DFT results

r2SCAN+D3(BJ)-ATM gives FrCdI3 in C2/m a calculated direct band gap of 3.189 eV.
HSE06 gives LaSe2 in Immm an a of 4.340 Å, a b lattice parameter of 5.870 Å, a unit cell dimension c of 13.91 Å, a density ρ of 5.564 g/cc, an avg. NN distance rNN of 2.745 Å and a mean nearest-neighbour distance of Se of 2.652 Å.
LAK predicts that tungsten trisulfide in P6/mmm (remark: doubtful: it includes the strain energy of another functional's geometry) has a ΔEf of -0.1 eV per atom.
optB88-vdW predicts that a neutral missing nitrogen atom (site 8 of 8) in Y₃Sc₂In₃N₈ in Cm (relative to the pure elements, supercell of 32 atoms) (remark: doubtful: it includes the strain energy of another functional's geometry) has an E_form of 3.1 eV.
TM predicts that a neutral missing hafnium atom (site 4 of 5) in Hf₁₂Al₃Sn in P4/mmm (32-atom supercell) has an electronic density of states near the Fermi level (within about 0.4 eV) of 0.908 states/eV per atom.
PET-OMat-S (machine-learned potential) predicts that Co₃CuAu₄In₄ in P2/m has a shear sound speed (polycrystalline) of 1.935 km/s and a θD from elastic constants of 241.1 K.
LDA predicts that FePt₂(0 0 1) in I4₁/amd (5.7 Å slab) has a magnetic moment of 1.3 μB per atom.
HSE06 predicts that a (110) thin film of Fe₄Ge (about 9 Å thick, with cobalt in place of the outermost iron) has an electronic density of states near the Fermi level (within about 0.2 eV) of 0.335 states/eV per atom, a spin polarization around the Fermi energy of -10.56 % and a largest on-site spin moment of 3.112 Bohr magnetons.
r²SCAN gives carbon-site nitrogen (site 2 of 8) in WSi₇C₈ in Pm (1/16 substitution) a substitutional energy of -0.3 eV.
PBEsol gives the (001) surface of TlCO2H in Pnna (8.7 Å film) an ionisation energy of 6.2 eV.
PBEsol predicts that the (100) surface of Zr2TaSi2 in P4/mbm (10.2 Å film) has a work function Φ of 3.8 eV.
optB88-vdW predicts that CaCuAl(1 0 0) in I4/mmm (6.5 Å slab) (remark: doubtful: it includes the strain energy of another functional's geometry) has a surface formation energy of 1.0 J/m^2.
HSE06+D3 predicts that a nanosheet of Zr₂Sn₃Se₁₀ in C2/m (1 monolayer) has an avg. NN distance rNN of 2.669 Å, a thickness excluding van der Waals radii of 3.330 Å, an a of 3.794 Å and a b lattice parameter of 33.06 Å.
PBEsol gives MgZn₃Te₄(112̄0) in P3m1 (10.8 Å slab) a surface formation energy of 0.3 J/m^2.
HSE06 gives germanium-site antimony in chalcopyrite cadmium germanium arsenide (1/10 substitution) a calculated largest energy gap near the Fermi level of 0.331 eV and a calculated HOMO-LUMO energy gap ΔEHL of 0.000 eV. Measurements on undoped CdGeAs2 (chalcopyrite, I-42d) find a band gap of 0.55 eV.
HSE06 gives Zn substituting for Li (site 1 of 2) in NaLi2InF6 in R3 (1 in 8) a calculated largest energy gap near the Fermi level of 6.700 eV and a calculated HOMO-LUMO energy gap ΔEHL of 0.000 eV.
r2SCAN+rVV10 predicts that LiCrBr₄ in P2/m has an a of 6.066 Å, a b lattice parameter of 3.693 Å, a unit cell dimension c of 6.513 Å, a density ρ of 4.308 g/cc, an avg. NN distance rNN of 2.534 Å and a lattice parameter β (conventional cell) of 90.02 °.
optB86b-vdW predicts that K₄Mg₄As₂BiSb in I4mm (remark: doubtful) has a hole effective mass mh* harmonically averaged over directions of 0.531 m0.
BEEF-vdW gives La2Cu3MnGe4 in P-4m2 an electronic density of states near the Fermi level (within about 0.4 eV) of 0.421 states/eV per atom, a spin polarization around the Fermi energy of -6.36 % and a largest on-site spin moment of 3.551 Bohr magnetons.
r²SCAN predicts that calcium-site sodium in a sheet of CaTlBr₃ (1/6 substitution) has a substitutional energy of 3.9 eV.
HSE06 predicts that the (100) surface of Fe8Co2Si in C2/m (6.9 Å film) has a work function Φ of 4.2 eV.
PBEsol predicts that Ba₄SiCl₄(0 1 0) in C2/m (9.3 Å slab) has a surface formation energy of 0.4 J/m^2.
HSE06 gives ZrNiSi₂(0 0 1) in Cmcm (9.6 Å slab) a work function Φ of 4.5 eV.
r²SCAN predicts that indium-site tin (12-fold site) in CeIrIn₅ in P4/mmm (1/20 substitution) has an electronic density of states near the Fermi level (within about 0.4 eV) of 0.558 states/eV per atom, a spin polarization around the Fermi energy of 29.45 %, a net μ_spin per cell of 4.004 Bohr magnetons and a largest on-site spin moment of 0.885 Bohr magnetons.